ZrGe2O6 in P-31m by G0W0 from r2SCAN → computed direct–fundamental quasiparticle gap difference (G₀W₀, electron–hole interaction neglected) 0.21 eV
Tm2BaO4 in Pnma, No. 62 by G0W0 from r2SCAN (remark: 4f levels left out) → computed direct–fundamental quasiparticle gap difference (G₀W₀, electron–hole interaction neglected) 0.00 eV
NdSBr in P21/c, No. 14 by G0W0 from r2SCAN (remark: 4f levels left out) → computed direct–fundamental quasiparticle gap difference (G₀W₀, electron–hole interaction neglected) 0.05 eV
Pr2CaTe4 in I-42d, No. 122 by G0W0 from r2SCAN (remark: 4f levels left out) → computed direct–fundamental quasiparticle gap difference (G₀W₀, electron–hole interaction neglected) 0.03 eV
SnCd3Mg8S12 in P1, No. 1 by G0W0 from r2SCAN → computed direct–fundamental quasiparticle gap difference (G₀W₀, electron–hole interaction neglected) 0.35 eV
Hf2Na5F13 in C2/m, No. 12 by G0W0 from r2SCAN → computed direct–fundamental quasiparticle gap difference (G₀W₀, electron–hole interaction neglected) 0.02 eV
DySCl in P21/c, No. 14 by G0W0 from r2SCAN (remark: 4f levels left out) → computed direct–fundamental quasiparticle gap difference (G₀W₀, electron–hole interaction neglected) 0.08 eV
CsDy(C2O4)(SO4)·H2O in P21/c, No. 14 by G0W0 from r2SCAN (remark: 4f levels left out) → computed direct–fundamental quasiparticle gap difference (G₀W₀, electron–hole interaction neglected) 0.00 eV
wolframite-type NbScO4 by G0W0 from r2SCAN → computed direct–fundamental quasiparticle gap difference (G₀W₀, electron–hole interaction neglected) 0.02 eV
orthorhombic antiperovskite Ca3GeO in Pnma, No. 62 by G0W0 from r2SCAN → computed direct–fundamental quasiparticle gap difference (G₀W₀, electron–hole interaction neglected) 0.00 eV
Li6Si2O7 in P-421m, No. 113 by G0W0 from r2SCAN → computed direct–fundamental quasiparticle gap difference (G₀W₀, electron–hole interaction neglected) 0.19 eV
RbYBr4 in C2/c by G0W0 from r2SCAN → computed direct–fundamental quasiparticle gap difference (G₀W₀, electron–hole interaction neglected) 0.06 eV
Ta2ThO7 in C2/m, No. 12 by G0W0 from r2SCAN → computed direct–fundamental quasiparticle gap difference (G₀W₀, electron–hole interaction neglected) 0.00 eV
Lu2O2S in P-3m1 by G0W0 from r2SCAN → computed direct–fundamental quasiparticle gap difference (G₀W₀, electron–hole interaction neglected) 0.04 eV
YAlTeO6 in P-31c by G0W0 from r2SCAN → computed direct–fundamental quasiparticle gap difference (G₀W₀, electron–hole interaction neglected) 0.11 eV
Ta3O6N in Cm, No. 8 by G0W0 from r2SCAN → computed direct–fundamental quasiparticle gap difference (G₀W₀, electron–hole interaction neglected) 0.40 eV
MgCa4O5 in I4, No. 79 by G0W0 from r2SCAN → computed direct–fundamental quasiparticle gap difference (G₀W₀, electron–hole interaction neglected) 0.00 eV
SnTa2O6 in C2/c by G0W0 from r2SCAN → computed direct–fundamental quasiparticle gap difference (G₀W₀, electron–hole interaction neglected) 0.03 eV
low-BaSi2O5 by G0W0 from r2SCAN → computed direct–fundamental quasiparticle gap difference (G₀W₀, electron–hole interaction neglected) 0.17 eV
AuSbSO2F6 in P21/c, No. 14 by G0W0 from r2SCAN → computed direct–fundamental quasiparticle gap difference (G₀W₀, electron–hole interaction neglected) 0.02 eV
TaGaSr2O6 in I4/m, No. 87 by G0W0 from r2SCAN → computed direct–fundamental quasiparticle gap difference (G₀W₀, electron–hole interaction neglected) 0.00 eV
SnCa2O4 in Pbam, No. 55 by G0W0 from r2SCAN → computed direct–fundamental quasiparticle gap difference (G₀W₀, electron–hole interaction neglected) 0.04 eV
SnHf3O8 in P2, No. 3 by G0W0 from r2SCAN → computed direct–fundamental quasiparticle gap difference (G₀W₀, electron–hole interaction neglected) 0.13 eV
W2ZrO8 in C2/c, No. 15 by G0W0 from r2SCAN → computed direct–fundamental quasiparticle gap difference (G₀W₀, electron–hole interaction neglected) 0.02 eV